Compound & Symmetry & Theory & Result \\
\hline
cesium thallium oxide Cs$_{2}$Tl$_{4}$O$_{7}$ & P$\bar{3}$1m, #162 & r2SCAN shifted to the HSE06 gap & static refractive index n(0) 2.35; high-frequency relative permittivity 5.54; refractive index at 589 nm 2.48; long-wavelength birefringence 0.034; refractive-index anisotropy at 589 nm 0.142; direct absorption edge (α = 1 μm⁻¹) 1.36 eV \\
gadolinium hafnium oxide Gd$_{2}$HfO$_{5}$ & C2/c, #15 & r2SCAN shifted to the HSE06 gap & static refractive index n(0) 1.97; high-frequency relative permittivity 3.90; refractive index at 589 nm 2.01; long-wavelength birefringence 0.059; refractive-index anisotropy at 589 nm 0.062; Abbe value 44 \\
Li8N2Te & I41md & r2SCAN shifted to the HSE06 gap & static refractive index n(0) 2.30; high-frequency relative permittivity 5.27; refractive index at 589 nm 2.44; long-wavelength birefringence 0.001; refractive-index anisotropy at 589 nm 0.005; Abbe value 12 \\
protactinium hafnium selenide PaHfSe$_{4}$ & C2/m, #12 & r2SCAN+rVV10 shifted to the HSE06 gap & static refractive index n(0) 2.76; high-frequency relative permittivity 7.63; refractive index at 589 nm 2.42; long-wavelength birefringence 0.513; refractive-index anisotropy at 589 nm 0.281; direct absorption edge (α = 1 μm⁻¹) 1.52 eV \\
N-melilite (N$_{4}$O$_{3}$Si$_{3}$Y$_{2}$) & - & r2SCAN shifted to the HSE06 gap & static refractive index n(0) 1.99; high-frequency relative permittivity 3.97; refractive index at 589 nm 2.03; long-wavelength birefringence 0.003; refractive-index anisotropy at 589 nm 0.001; Abbe value 40 \\
gadolinium silver bromide GdAg$_{3}$Br$_{6}$ & C2, #5 & r2SCAN+rVV10 shifted to the HSE06 gap & static refractive index n(0) 2.01; high-frequency relative permittivity 4.06; refractive index at 589 nm 2.07; long-wavelength birefringence 0.015; refractive-index anisotropy at 589 nm 0.018; Abbe value 26 \\
BaHgS$_{4}$Si & Ama2, #40 & r2SCAN+rVV10 shifted to the HSE06 gap & static refractive index n(0) 2.27; high-frequency relative permittivity 5.14; refractive index at 589 nm 2.37; long-wavelength birefringence 0.179; refractive-index anisotropy at 589 nm 0.205; Abbe value 15 \\
CsMnO$_{8}$Se$_{2}$ & C2/m, #12 & r2SCAN shifted to the HSE06 gap & static refractive index n(0) 1.72; high-frequency relative permittivity 2.96; refractive index at 589 nm 1.75; long-wavelength birefringence 0.057; refractive-index anisotropy at 589 nm 0.062; Abbe value 30 \\
RbK2RhH6 & Fm-3m, No. 225 & r2SCAN shifted to the HSE06 gap & static refractive index n(0) 1.79; high-frequency relative permittivity 3.19; refractive index at 589 nm 1.83; Abbe value 27; direct absorption edge (α = 1 μm⁻¹) 5.41 eV; calculated absorption edge offset above E$_{g}$ 0.68 eV \\
FeP4 & C2/c & r2SCAN shifted to the HSE06 gap & static refractive index n(0) 3.62; high-frequency relative permittivity 13.1; refractive index at 589 nm 4.12; long-wavelength birefringence 0.223; refractive-index anisotropy at 589 nm 0.587; direct absorption edge (α = 1 μm⁻¹) 2.29 eV \\
lithium protactinium bromide Li$_{2}$PaBr$_{6}$ & P$\bar{3}$1c, #163 & r2SCAN+rVV10 shifted to the HSE06 gap & static refractive index n(0) 1.81; high-frequency relative permittivity 3.29; refractive index at 589 nm 1.85; long-wavelength birefringence 0.034; refractive-index anisotropy at 589 nm 0.038; Abbe value 37 \\
manganese indium chloride Mn$_{3}$In$_{4}$Cl$_{10}$ & I4/mmm, #139 & r2SCAN+U+rVV10 shifted to the HSE06 gap & static refractive index n(0) 2.05; high-frequency relative permittivity 4.20; refractive index at 589 nm 2.13; long-wavelength birefringence 0.020; refractive-index anisotropy at 589 nm 0.022; Abbe value 19 \\
sodium sulfide Na$_{2}$S$_{5}$ & Pba2, #32 & r2SCAN shifted to the HSE06 gap & static refractive index n(0) 2.16; high-frequency relative permittivity 4.68; refractive index at 589 nm 2.30; long-wavelength birefringence 0.348; refractive-index anisotropy at 589 nm 0.447; direct absorption edge (α = 1 μm⁻¹) 2.71 eV \\
BiBrCdSe$_{2}$ & C2/m, #12 & r2SCAN+rVV10 shifted to the HSE06 gap & static refractive index n(0) 3.01; high-frequency relative permittivity 9.04; refractive index at 589 nm 3.47; long-wavelength birefringence 0.366; refractive-index anisotropy at 589 nm 0.588; direct absorption edge (α = 1 μm⁻¹) 2.53 eV \\
zinc manganese chromium oxide ZnMnCr$_{2}$O$_{6}$ & R3, #146 & r2SCAN+U shifted to the HSE06 gap & static refractive index n(0) 2.42; high-frequency relative permittivity 5.84; refractive index at 589 nm 2.60; long-wavelength birefringence 0.006; refractive-index anisotropy at 589 nm 0.002; Abbe value 7.4 \\
europium gadolinium copper oxide EuGdCuO$_{4}$ & I4mm, #107 & r2SCAN shifted to the HSE06 gap & static refractive index n(0) 2.27; high-frequency relative permittivity 5.17; refractive index at 589 nm 2.41; long-wavelength birefringence 0.377; refractive-index anisotropy at 589 nm 0.497; direct absorption edge (α = 1 μm⁻¹) 3.08 eV \\